{"compound": "In₄YLa₃O₁₂", "space_group": "No. 6", "method": "r²SCAN", "ΔHf [eV atom⁻¹]": -2.80}
{"compound": "SnHgSeTe", "space_group": "No. 156", "method": "LDA", "remark": "doubtful: it includes the strain energy of another functional's geometry", "ΔHf [eV atom⁻¹]": -0.11}
{"compound": "KTlSe3", "space_group": "Cmc21", "method": "LDA", "remark": "doubtful: it includes the strain energy of another functional's geometry", "ΔHf [eV atom⁻¹]": -0.47}
{"compound": "Al₅RuTaTi", "space_group": "No. 123", "method": "SevenNet-l3i5 (machine-learned potential)", "ΔHf [eV atom⁻¹]": -0.32}
{"compound": "ordered Mg₀.₄Zn₀.₆S", "space_group": "No. 139", "method": "r2SCAN+D3(BJ)-ATM", "ΔHf [eV atom⁻¹]": -1.14}
{"compound": "SnAg₂BeTe₄", "space_group": "No. 121", "method": "PET-OMat-S (machine-learned potential)", "ΔHf [eV atom⁻¹]": -0.18}
{"compound": "GaAgZn₂", "space_group": "No. 123", "method": "PET-OMat-S (machine-learned potential)", "ΔHf [eV atom⁻¹]": 0.00}
{"compound": "NbHf₂LuO₈", "space_group": "No. 82", "method": "HSE", "ΔHf [eV atom⁻¹]": -3.39}
{"compound": "Ti2HgIBr3", "space_group": "Cm", "method": "r²SCAN", "ΔHf [eV atom⁻¹]": -1.10}
{"compound": "MgHe₂TiF₆", "space_group": "No. 225", "method": "GGA-PBEsol", "ΔHf [eV atom⁻¹]": -2.79}
{"compound": "Ga₂Ti₆C", "space_group": "No. 123", "method": "HSE", "ΔHf [eV atom⁻¹]": -0.53}
{"compound": "Zr₃ScN", "space_group": "No. 221", "method": "r2SCAN+rVV10", "ΔHf [eV atom⁻¹]": -0.83}